{"compound": "CdPb₃O₄ (cadmium lead oxide)", "space_group": "P4mm", "system": "two-dimensional crystal, 1 layer", "method": "LDA", "ionization energy [eV]": 4.33}